Relaxed structures from a DFT study of these cases:
- a regular Ge-Ge bond with added H and OH near the interface of GeO2 on Ge(001)
- a regular Ge-Ge bond near the interface of GeO2 on Ge(001)

They can include metastable forms and reference structures, such as a clean host or a free molecule. Learned potentials proposed many of the starting structures, and made any amorphous part.

A periodic cell (Ge124H8O64), relaxed in r2SCAN:
196
Lattice="11.3532 0 0 0 11.3532 0 0.4811 -0.3806 28.5721" pbc="T T T"
O 4.976 4.824 0.106
H 4.313 9.292 0.055
O 5.777 0.552 0.574
O 3.14 2.804 0.825
O 8.566 8.216 0.779
H 11.127 5.411 1.012
Ge 7.2 1.353 1.302
Ge 2.019 7.423 1.282
Ge 9.751 9.456 1.313
Ge 1.951 1.63 1.457
Ge 4.259 4.011 1.509
Ge 10.159 4.345 1.522
Ge 3.84 9.158 1.485
Ge 7.43 7.099 1.637
Ge 8.581 11.167 2.646
Ge 2.919 5.613 2.743
Ge 0.175 8.37 2.654
Ge 3.03 11.157 2.716
Ge 0.149 2.73 2.75
Ge 5.895 2.766 2.821
Ge 5.711 8.335 2.845
Ge 8.711 5.576 3.011
Ge 10.044 1.24 4.086
Ge 1.496 9.852 4.149
Ge 4.469 1.233 4.155
Ge 1.522 4.174 4.187
Ge 7.159 9.835 4.163
Ge 7.235 4.147 4.308
Ge 4.373 6.886 4.269
Ge 10.187 7.018 4.256
Ge 2.99 2.696 5.523
Ge 8.676 2.662 5.597
Ge 2.931 8.392 5.578
Ge 8.643 8.423 5.558
Ge 11.436 11.228 5.586
Ge 5.783 5.518 5.705
Ge 0.165 5.553 5.677
Ge 5.824 11.226 5.655
Ge 1.544 1.301 6.967
Ge 10.071 4.106 7.028
Ge 7.24 6.993 7.011
Ge 4.369 9.793 7.014
Ge 10.027 9.814 7.025
Ge 7.252 1.279 7.054
Ge 4.362 4.07 7.053
Ge 1.57 6.971 7.065
Ge 0.146 2.695 8.434
Ge 8.63 5.536 8.414
Ge 5.803 8.385 8.438
Ge 11.453 8.38 8.427
Ge 2.949 11.23 8.402
Ge 5.803 2.676 8.455
Ge 2.969 5.522 8.469
Ge 8.639 11.211 8.479
Ge 7.219 4.123 9.841
Ge 10.033 6.951 9.845
Ge 1.537 9.798 9.812
Ge 4.363 1.27 9.862
Ge 10.085 1.272 9.863
Ge 1.544 4.097 9.888
Ge 4.404 6.946 9.861
Ge 7.194 9.805 9.893
Ge 8.646 2.703 11.238
Ge 2.957 8.388 11.224
Ge 5.747 -0.14 11.306
Ge 2.971 2.676 11.319
Ge 5.796 5.506 11.276
Ge 11.452 5.532 11.253
Ge 8.611 8.358 11.283
Ge 11.51 11.194 11.262
Ge 1.547 6.959 12.62
Ge 1.572 1.203 12.733
Ge 7.188 1.327 12.654
Ge 4.391 4.113 12.74
Ge 10.054 4.1 12.673
Ge 7.174 6.932 12.698
Ge 4.295 9.802 12.725
Ge 10.086 9.774 12.658
Ge 8.624 -0.134 13.972
Ge 11.502 2.662 14.053
Ge 8.62 5.514 14.075
Ge 2.92 5.567 14.078
Ge 5.685 8.338 14.084
Ge 11.511 8.338 14.073
Ge 5.807 2.694 14.181
Ge 2.918 11.151 14.289
Ge 7.208 9.777 15.311
Ge 10.002 1.266 15.396
Ge 10.144 6.871 15.422
Ge 1.583 4.067 15.463
Ge 4.441 1.218 15.645
Ge 7.204 4.191 15.586
Ge 4.215 7.01 15.604
Ge 1.457 9.627 15.716
Ge 8.499 8.192 16.563
Ge 11.482 0.01 16.829
Ge 8.881 2.908 16.789
Ge 11.317 5.246 16.819
Ge 3.265 2.984 16.905
Ge 5.545 5.465 16.913
Ge 5.979 11.121 16.881
O 1.617 0.984 17.01
H 7.517 7.179 17.161
O 10.053 4.11 17.314
Ge 2.928 8.367 17.311
O 4.538 4.111 17.416
H 6.912 0.612 17.748
H 1.651 1.419 17.887
O 9.113 9.158 17.943
H 0.553 5.713 18.127
O 10.758 0.208 18.44
O 8.418 2.206 18.355
O 5.779 6.371 18.434
Ge 4.628 9.798 18.409
O 2.507 2.735 18.523
O 2.164 7.364 18.64
O 3.938 -0.159 19.268
O 10.735 7.388 19.462
Ge 9.346 8.473 19.531
O 1.126 9.691 19.577
O 7.037 4.169 19.686
O 5.51 8.887 19.679
Ge 6.276 7.325 19.808
Ge 1.01 7.959 19.83
Ge 8.424 3.088 19.857
Ge 11.149 10.783 19.942
O 9.957 3.876 20.099
O 7.995 7.535 20.064
Ge 2.816 3.186 20.18
O 4.106 4.346 20.246
O 9.797 9.831 20.552
O 1.403 4.011 20.763
Ge 5.733 4.559 20.805
Ge 4.068 0.339 20.93
O 0.383 0.643 21.022
O 3.072 1.751 21.135
O 8.166 1.998 21.198
O 5.863 6.274 21.175
O 5.73 0.739 21.313
Ge 11.13 3.932 21.387
O 1.298 7.62 21.524
O 3.542 10.35 21.905
Ge 6.681 1.962 22.121
O 5.981 3.567 22.22
O 10.869 5.448 22.175
O 10.819 2.718 22.591
O 5.712 8.523 22.567
Ge 11.392 1.075 22.68
Ge 0.438 6.772 22.81
Ge 4.44 9.584 23.189
O 10.195 -0.027 23.254
O 10.465 7.615 23.637
O 1.439 1.005 23.721
O 3.487 2.948 23.712
O 7.732 6.482 23.656
Ge 6.133 7.227 23.706
O 7.055 1.566 23.761
O 4.679 6.206 23.916
O 1.714 6.306 23.921
H 3.981 3.659 24.137
O 3.24 8.692 24.091
O 5.052 10.901 24.165
Ge 3.208 7.001 24.543
Ge 6.61 0.135 24.65
Ge 2.169 2.3 24.647
Ge 9.249 6.759 24.6
O 7.966 10.386 24.569
Ge 9.566 -0.261 24.878
O 0.99 3.563 24.883
O 10.045 5.275 25.101
O 6.043 8.255 25.145
O 10.436 9.78 25.607
H 9.537 1.009 25.701
Ge 11.241 4.339 25.977
O 8.726 7.619 26.044
O 2.828 1.598 26.106
O 6.474 0.678 26.308
O 3.121 6.757 26.278
O 1.675 10.26 26.424
Ge 7.076 8.001 26.516
O 10.38 3.033 26.785
O 0.487 7.76 26.9
Ge 11.538 9.474 26.896
Ge 2.664 0.172 27.084
O 0.876 5.131 27.197
O 6.362 6.59 27.254
Ge 1.76 6.652 27.413
O 4.202 10.758 27.419
O 6.895 9.436 27.501
Ge 5.941 10.927 27.543
O 8.085 4.331 27.638
Ge 9.339 3.223 28.198
Ge 6.921 5.402 28.42
O 10.837 9.918 28.443
O 1.779 0.601 28.529
O 8.603 1.641 28.509

A periodic cell (Ge124H8O64, charge +1, net moment 1 μB), relaxed in r2SCAN:
196
Lattice="11.3532 0 0 0 11.3532 0 0.4811 -0.3806 28.5721" pbc="T T T"
H 4.332 9.282 0.049
O 4.997 4.829 0.114
O 5.781 0.57 0.602
O 3.153 2.827 0.833
O 8.569 8.233 0.792
H 11.14 5.43 1.02
Ge 7.207 1.373 1.309
Ge 2.019 7.431 1.272
Ge 9.754 9.475 1.311
Ge 1.953 1.652 1.434
Ge 4.273 4.029 1.515
Ge 10.17 4.36 1.515
Ge 3.849 9.164 1.476
Ge 7.441 7.11 1.646
Ge 2.929 5.637 2.748
Ge 0.187 8.388 2.656
Ge 3.04 11.173 2.696
Ge 8.595 11.191 2.654
Ge 0.163 2.752 2.751
Ge 5.908 2.786 2.836
Ge 5.722 8.355 2.849
Ge 8.73 5.59 3.016
Ge 4.477 1.249 4.147
Ge 10.062 1.262 4.086
Ge 1.513 9.875 4.141
Ge 1.538 4.194 4.186
Ge 7.172 9.857 4.161
Ge 7.252 4.168 4.314
Ge 4.388 6.907 4.271
Ge 10.202 7.038 4.257
Ge 3.008 2.719 5.532
Ge 8.698 2.684 5.606
Ge 2.949 8.419 5.582
Ge 8.66 8.449 5.567
Ge 0.105 11.251 5.589
Ge 5.802 5.543 5.712
Ge 0.188 5.579 5.687
Ge 5.838 11.247 5.66
Ge 1.562 1.324 6.968
Ge 10.095 4.129 7.032
Ge 7.258 7.018 7.013
Ge 4.388 9.815 7.018
Ge 10.052 9.841 7.027
Ge 7.271 1.301 7.053
Ge 4.384 4.096 7.058
Ge 1.593 6.999 7.069
Ge 2.969 -0.097 8.413
Ge 0.171 2.717 8.45
Ge 8.659 5.57 8.421
Ge 11.48 8.412 8.443
Ge 8.667 -0.114 8.492
Ge 5.83 2.705 8.466
Ge 2.995 5.553 8.483
Ge 5.824 8.409 8.452
Ge 7.246 4.161 9.841
Ge 1.563 9.832 9.829
Ge 4.388 1.296 9.861
Ge 10.111 1.299 9.881
Ge 1.572 4.125 9.891
Ge 4.423 6.981 9.881
Ge 10.063 6.981 9.851
Ge 7.226 9.826 9.892
Ge 5.781 -0.114 11.302
Ge 11.536 -0.133 11.301
Ge 3.002 2.707 11.33
Ge 8.681 2.758 11.252
Ge 5.827 5.539 11.297
Ge 11.488 5.566 11.268
Ge 2.983 8.432 11.264
Ge 8.645 8.385 11.302
Ge 7.212 1.369 12.626
Ge 1.568 6.991 12.646
Ge 1.612 1.245 12.747
Ge 10.094 4.149 12.695
Ge 7.207 6.966 12.714
Ge 4.347 9.847 12.743
Ge 10.117 9.783 12.69
Ge 4.421 4.142 12.751
Ge 8.635 -0.086 13.953
Ge 11.547 2.714 14.083
Ge 8.644 5.547 14.115
Ge 2.964 5.604 14.106
Ge 11.517 8.323 14.143
Ge 5.72 8.359 14.116
Ge 5.832 2.703 14.19
Ge 2.981 -0.139 14.308
Ge 7.209 9.84 15.303
Ge 10.043 1.287 15.369
Ge 1.628 4.126 15.5
Ge 10.111 6.861 15.541
Ge 7.239 4.18 15.578
Ge 4.258 7.038 15.636
Ge 4.48 1.28 15.712
Ge 1.534 9.677 15.679
Ge 8.937 8.733 16.535
H 10.092 9.756 16.484
Ge 11.537 0.031 16.795
Ge 8.922 2.895 16.808
Ge 6.008 -0.21 16.925
Ge 11.345 5.247 16.907
Ge 5.662 5.517 16.924
O 1.639 1.019 17.049
Ge 3.344 3.111 16.981
Ge 2.948 8.42 17.317
O 10.155 4.02 17.35
O 4.531 4.309 17.565
H 6.961 0.61 17.791
H 1.673 1.517 17.894
H 0.564 5.676 18.237
O 6.375 6.5 18.223
O 8.343 8.824 18.203
O 10.66 0.062 18.343
O 8.422 2.185 18.355
Ge 4.687 9.773 18.436
O 2.504 2.791 18.532
O 2.099 7.455 18.613
O 3.967 -0.194 19.277
O 10.68 7.558 19.296
O 6.833 4.006 19.644
Ge 9.199 8.441 19.678
O 5.495 8.794 19.685
O 1.11 9.788 19.698
Ge 6.377 7.287 19.797
Ge 0.951 8.047 19.813
Ge 8.304 3.051 19.863
Ge 11.056 10.816 19.928
Ge 2.681 3.126 20.239
O 9.754 3.968 20.155
O 3.956 4.276 20.419
O 7.983 7.513 20.493
O 9.708 9.873 20.55
O 1.227 3.927 20.731
Ge 5.622 4.491 20.831
Ge 3.997 0.303 20.943
O 11.477 0.79 20.948
O 5.714 6.22 21.031
O 2.875 1.625 21.096
O 8.093 1.941 21.193
O 5.624 0.793 21.343
Ge 10.974 3.947 21.404
O 1.204 7.619 21.486
O 3.516 10.294 21.907
Ge 6.633 1.956 22.16
O 10.793 5.488 22.16
O 5.989 3.586 22.279
O 10.665 2.766 22.643
O 5.695 8.481 22.596
Ge 11.233 1.117 22.655
Ge 0.391 6.782 22.807
O 10.078 -0.023 23.238
Ge 4.42 9.55 23.196
O 3.413 2.88 23.61
O 1.302 1.004 23.668
O 7.701 6.465 23.715
O 10.439 7.63 23.657
O 7.039 1.531 23.781
Ge 6.113 7.223 23.772
O 4.663 6.19 23.945
O 1.69 6.295 23.881
H 3.93 3.581 24.026
O 3.213 8.672 24.102
O 5.024 10.878 24.164
Ge 3.176 6.979 24.538
Ge 2.106 2.261 24.584
Ge 9.231 6.765 24.625
O 7.93 10.355 24.635
Ge 6.575 0.109 24.673
Ge 9.53 -0.269 24.89
O 0.994 3.573 24.875
O 10.04 5.284 25.111
O 6.014 8.266 25.194
O 10.471 9.798 25.578
H 9.51 0.998 25.719
O 2.804 1.535 26.014
Ge 11.234 4.332 25.97
O 8.723 7.645 26.065
O 6.43 0.685 26.32
O 3.079 6.738 26.272
Ge 7.075 8.028 26.546
O 1.704 10.195 26.48
O 10.375 3.022 26.776
O 11.793 7.743 26.927
Ge 11.526 9.464 26.896
Ge 2.65 0.17 27.073
O 0.856 5.116 27.208
O 6.364 6.616 27.288
Ge 1.729 6.641 27.411
O 6.892 9.46 27.536
O 4.186 10.794 27.491
O 8.104 4.356 27.639
Ge 5.927 10.945 27.573
Ge 9.347 3.233 28.191
Ge 6.936 5.415 28.428
O 10.816 9.934 28.434
O 1.761 0.675 28.496
O 8.599 1.659 28.513

A periodic cell (Ge124H8O64, charge +2), relaxed in r2SCAN:
196
Lattice="11.3532 0 0 0 11.3532 0 0.4811 -0.3806 28.5721" pbc="T T T"
H 4.337 9.274 0.038
O 4.998 4.826 0.108
O 5.785 0.56 0.602
O 3.153 2.826 0.835
O 8.568 8.234 0.792
H 11.143 5.433 1.016
Ge 7.206 1.373 1.296
Ge 2.015 7.426 1.254
Ge 9.755 9.476 1.297
Ge 1.95 1.65 1.423
Ge 4.274 4.029 1.505
Ge 10.168 4.361 1.498
Ge 3.848 9.158 1.462
Ge 7.439 7.105 1.631
Ge 0.158 2.755 2.743
Ge 2.926 5.642 2.745
Ge 0.189 8.386 2.651
Ge 3.042 11.169 2.688
Ge 8.598 11.194 2.651
Ge 5.909 2.783 2.834
Ge 5.723 8.355 2.841
Ge 8.73 5.587 3.007
Ge 4.477 1.246 4.135
Ge 10.064 1.263 4.078
Ge 1.513 9.874 4.131
Ge 7.172 9.858 4.148
Ge 1.537 4.194 4.173
Ge 10.201 7.036 4.243
Ge 7.253 4.167 4.305
Ge 4.39 6.908 4.262
Ge 3.008 2.719 5.53
Ge 8.7 2.683 5.606
Ge 2.949 8.419 5.58
Ge 8.66 8.448 5.565
Ge 0.107 11.25 5.585
Ge 5.802 5.543 5.709
Ge 0.189 5.581 5.684
Ge 5.838 11.245 5.658
Ge 1.561 1.323 6.961
Ge 7.271 1.3 7.046
Ge 10.097 4.13 7.024
Ge 7.258 7.018 7.007
Ge 4.388 9.815 7.011
Ge 10.053 9.842 7.019
Ge 4.385 4.097 7.05
Ge 1.594 7 7.063
Ge 2.968 -0.096 8.415
Ge 8.661 5.571 8.423
Ge 11.48 8.415 8.447
Ge 0.172 2.717 8.452
Ge 5.83 2.706 8.468
Ge 2.996 5.553 8.485
Ge 5.824 8.409 8.454
Ge 8.668 11.238 8.494
Ge 7.247 4.162 9.837
Ge 10.064 6.982 9.849
Ge 1.563 9.833 9.828
Ge 4.386 1.297 9.856
Ge 10.112 1.298 9.878
Ge 1.572 4.127 9.889
Ge 4.423 6.982 9.879
Ge 7.226 9.825 9.889
Ge 5.778 -0.114 11.305
Ge 11.537 -0.131 11.31
Ge 3.002 2.708 11.336
Ge 8.681 2.757 11.259
Ge 5.83 5.541 11.304
Ge 11.491 5.568 11.277
Ge 2.982 8.432 11.274
Ge 8.646 8.386 11.309
Ge 7.209 1.367 12.622
Ge 4.421 4.144 12.75
Ge 10.095 4.15 12.695
Ge 1.568 6.994 12.653
Ge 7.209 6.969 12.718
Ge 4.347 9.849 12.744
Ge 10.12 9.781 12.692
Ge 1.614 1.246 12.75
Ge 8.625 -0.092 13.959
Ge 11.546 2.716 14.099
Ge 8.65 5.548 14.128
Ge 2.964 5.602 14.122
Ge 5.72 8.36 14.128
Ge 5.835 2.704 14.195
Ge 11.52 8.327 14.161
Ge 2.983 -0.136 14.32
Ge 7.205 9.839 15.316
Ge 10.031 1.284 15.361
Ge 1.628 4.125 15.514
Ge 7.238 4.183 15.577
Ge 10.114 6.863 15.555
Ge 4.256 7.044 15.64
Ge 4.488 1.281 15.713
Ge 1.54 9.686 15.689
H 10.097 9.754 16.495
Ge 8.938 8.735 16.553
Ge 11.527 0.044 16.804
Ge 8.916 2.889 16.82
Ge 6.009 -0.209 16.943
Ge 11.346 5.245 16.932
Ge 5.668 5.526 16.941
O 1.593 1.091 17.007
Ge 3.354 3.112 16.997
O 10.157 4.01 17.341
Ge 2.95 8.424 17.336
O 4.53 4.321 17.57
H 6.964 0.617 17.801
H 1.669 1.537 17.878
O 6.38 6.512 18.231
O 8.344 8.827 18.216
H 0.559 5.655 18.27
O 10.663 0.075 18.352
O 8.411 2.186 18.361
O 2.547 2.751 18.547
Ge 4.688 9.777 18.458
O 2.091 7.448 18.608
O 3.961 -0.189 19.284
O 10.679 7.554 19.294
O 6.828 4.01 19.648
Ge 9.203 8.439 19.69
O 5.499 8.796 19.697
O 1.109 9.785 19.676
Ge 6.38 7.289 19.815
Ge 0.948 8.045 19.816
Ge 8.298 3.055 19.873
Ge 11.062 10.816 19.936
O 9.752 3.969 20.148
Ge 2.686 3.123 20.253
O 3.952 4.284 20.427
O 7.987 7.51 20.503
O 9.715 9.872 20.556
O 1.218 3.926 20.693
Ge 5.619 4.49 20.842
Ge 3.995 0.306 20.955
O 11.491 0.786 20.954
O 5.712 6.22 21.04
O 2.873 1.627 21.117
O 8.094 1.943 21.199
O 5.625 0.797 21.339
Ge 10.976 3.95 21.395
O 1.204 7.629 21.488
O 3.515 10.29 21.906
O 10.797 5.494 22.143
Ge 6.632 1.954 22.167
O 5.989 3.584 22.287
O 10.679 2.771 22.638
O 5.692 8.478 22.593
Ge 11.237 1.119 22.66
Ge 0.39 6.784 22.806
O 10.072 -0.015 23.235
Ge 4.419 9.546 23.197
O 3.42 2.876 23.61
O 1.301 1.001 23.678
O 7.699 6.462 23.712
O 10.435 7.629 23.653
O 7.041 1.528 23.786
Ge 6.111 7.219 23.768
O 4.662 6.186 23.943
O 1.686 6.294 23.88
H 3.941 3.572 24.031
O 3.211 8.669 24.103
O 5.022 10.876 24.163
Ge 3.175 6.975 24.532
Ge 2.112 2.259 24.585
Ge 9.229 6.763 24.619
O 7.929 10.35 24.638
Ge 6.574 0.104 24.673
Ge 9.527 -0.269 24.886
O 1.004 3.575 24.873
O 10.042 5.282 25.101
O 6.011 8.266 25.188
O 10.474 9.797 25.568
H 9.508 0.995 25.72
O 2.81 1.532 26.015
Ge 11.234 4.33 25.957
O 8.722 7.639 26.064
O 6.426 0.681 26.32
O 3.075 6.735 26.268
Ge 7.075 8.028 26.537
O 1.71 10.183 26.483
O 10.377 3.017 26.764
O 11.782 7.741 26.936
Ge 11.525 9.463 26.887
Ge 2.651 0.165 27.067
O 0.846 5.112 27.207
O 6.358 6.618 27.282
Ge 1.72 6.636 27.395
O 6.888 9.453 27.538
O 4.183 10.794 27.508
O 8.102 4.353 27.626
Ge 5.926 10.939 27.569
Ge 9.346 3.231 28.173
Ge 6.935 5.413 28.41
O 10.813 9.937 28.426
O 1.758 0.672 28.491
O 8.599 1.658 28.506

A periodic cell (Ge124H8O64), relaxed in r2SCAN:
196
Lattice="11.3532 0 0 0 11.3532 0 0.4811 -0.3806 28.5721" pbc="T T T"
O 4.976 4.833 0.11
H 4.319 9.297 0.057
O 5.769 0.571 0.573
O 3.142 2.81 0.827
O 8.566 8.22 0.783
H 11.131 5.412 1.013
Ge 7.197 1.357 1.306
Ge 2.018 7.428 1.284
Ge 9.749 9.464 1.314
Ge 1.956 1.635 1.463
Ge 4.261 4.017 1.512
Ge 10.164 4.347 1.526
Ge 3.844 9.163 1.486
Ge 7.435 7.104 1.647
Ge 2.922 5.62 2.747
Ge 0.179 8.382 2.656
Ge 3.038 11.163 2.72
Ge 8.582 11.172 2.65
Ge 0.156 2.736 2.757
Ge 5.899 2.774 2.826
Ge 5.716 8.341 2.85
Ge 8.721 5.582 3.016
Ge 10.051 1.245 4.089
Ge 4.478 1.238 4.16
Ge 1.531 4.179 4.193
Ge 7.167 9.837 4.171
Ge 1.505 9.86 4.154
Ge 7.244 4.152 4.312
Ge 4.379 6.891 4.273
Ge 10.2 7.025 4.259
Ge 3.001 2.701 5.529
Ge 8.687 2.668 5.601
Ge 2.942 8.399 5.581
Ge 8.658 8.427 5.563
Ge 0.094 11.237 5.591
Ge 5.793 5.523 5.708
Ge 0.178 5.56 5.682
Ge 5.836 11.232 5.66
Ge 1.558 1.307 6.975
Ge 10.086 4.11 7.031
Ge 7.26 6.991 7.014
Ge 4.383 9.796 7.019
Ge 10.041 9.821 7.029
Ge 7.265 1.284 7.058
Ge 4.375 4.074 7.058
Ge 1.585 6.978 7.07
Ge 0.164 2.706 8.443
Ge 8.645 5.531 8.422
Ge 5.83 8.392 8.434
Ge 11.467 8.387 8.43
Ge 2.964 11.233 8.409
Ge 5.817 2.68 8.46
Ge 2.987 5.531 8.472
Ge 8.658 11.221 8.484
Ge 10.046 6.957 9.844
Ge 1.554 9.8 9.82
Ge 4.379 1.273 9.869
Ge 10.106 1.279 9.87
Ge 1.562 4.113 9.897
Ge 7.24 4.11 9.854
Ge 4.443 6.946 9.854
Ge 7.215 9.814 9.895
Ge 3.004 8.395 11.209
Ge 5.773 -0.133 11.313
Ge 2.99 2.685 11.321
Ge 8.663 2.689 11.261
Ge 5.824 5.504 11.282
Ge 11.468 5.555 11.26
Ge 8.63 8.364 11.284
Ge 11.527 11.201 11.271
Ge 1.605 6.971 12.602
Ge 1.584 1.225 12.735
Ge 7.221 1.296 12.694
Ge 4.427 4.101 12.745
Ge 10.059 4.123 12.672
Ge 7.195 6.941 12.703
Ge 4.324 9.807 12.728
Ge 10.107 9.771 12.665
Ge 11.489 2.671 14.044
Ge 0.268 8.402 14.046
Ge 8.626 11.152 14.03
Ge 2.934 5.54 14.065
Ge 8.658 5.558 14.093
Ge 5.684 8.318 14.096
Ge 5.861 2.707 14.202
Ge 2.96 -0.173 14.278
Ge 10 1.263 15.393
Ge 10.303 6.885 15.352
Ge 7.205 9.681 15.392
Ge 1.603 4.048 15.46
Ge 7.222 4.247 15.614
Ge 4.171 7.014 15.597
Ge 4.5 1.21 15.658
Ge 1.481 9.737 15.741
Ge 8.704 8.166 16.57
Ge 11.61 0.216 16.833
Ge 8.897 2.925 16.784
Ge 11.353 5.23 16.822
H 1.422 1.205 16.95
Ge 3.279 2.964 16.919
Ge 5.494 5.473 16.906
Ge 5.986 11.073 16.935
O 10.205 3.975 17.297
O 8.219 6.604 17.293
Ge 2.88 8.374 17.304
O 4.466 4.163 17.484
H 6.922 0.556 17.806
H 7.423 6.62 17.857
O 9.027 9.194 17.992
H 0.552 5.709 18.14
O 8.38 2.235 18.339
O 10.797 0.25 18.417
O 5.856 6.525 18.361
Ge 4.562 9.787 18.437
O 2.515 2.554 18.469
O 2.093 7.36 18.609
O 3.841 -0.167 19.263
O 10.659 7.395 19.495
O 6.868 4.134 19.633
Ge 9.276 8.492 19.574
O 1.097 9.676 19.553
Ge 8.302 3.114 19.837
Ge 0.951 7.951 19.819
O 5.344 8.886 19.775
Ge 6.181 7.366 19.89
Ge 11.142 10.795 19.91
Ge 2.707 3.115 20.106
O 9.766 4 20.139
O 3.952 4.334 20.249
O 7.886 7.652 20.19
O 9.779 9.873 20.543
O 1.246 3.934 20.569
Ge 5.588 4.52 20.785
Ge 3.98 0.325 20.928
O 0.393 0.614 21.024
O 3.007 1.75 21.15
O 8.067 1.999 21.159
O 5.739 6.234 21.161
O 5.65 0.712 21.3
Ge 11.035 3.928 21.333
O 1.277 7.601 21.505
O 3.481 10.335 21.916
Ge 6.595 1.943 22.101
O 5.881 3.543 22.2
O 10.878 5.421 22.187
O 10.756 2.701 22.532
O 5.682 8.499 22.576
Ge 11.356 1.071 22.66
Ge 0.426 6.761 22.803
O 10.152 -0.021 23.243
Ge 4.407 9.574 23.181
O 10.45 7.604 23.626
O 1.386 1.009 23.726
O 7.005 1.558 23.735
O 3.454 2.936 23.717
O 7.708 6.485 23.672
Ge 6.111 7.229 23.744
O 1.699 6.302 23.92
O 4.665 6.2 23.951
O 3.219 8.684 24.1
H 3.964 3.628 24.154
O 5.028 10.887 24.156
Ge 6.583 0.13 24.641
Ge 2.129 2.295 24.647
Ge 9.234 6.764 24.602
Ge 3.187 6.995 24.556
O 7.944 10.387 24.574
Ge 9.546 -0.256 24.872
O 0.951 3.564 24.866
O 10.015 5.278 25.115
O 6.029 8.271 25.168
O 10.437 9.792 25.592
H 9.515 1.012 25.7
Ge 11.22 4.342 25.976
O 8.722 7.641 26.04
O 2.785 1.598 26.11
O 6.45 0.685 26.296
O 3.099 6.759 26.29
O 1.672 10.245 26.44
Ge 7.076 8.018 26.529
O 10.37 3.032 26.789
O 0.462 7.759 26.907
Ge 11.521 9.475 26.893
Ge 2.648 0.172 27.091
O 0.862 5.129 27.194
O 6.369 6.604 27.267
Ge 1.737 6.653 27.421
O 4.193 10.77 27.426
O 6.897 9.456 27.51
Ge 5.931 10.942 27.544
O 8.086 4.337 27.649
Ge 9.337 3.225 28.206
Ge 6.924 5.41 28.43
O 10.815 9.925 28.436
O 1.773 0.601 28.542
O 8.6 1.643 28.514
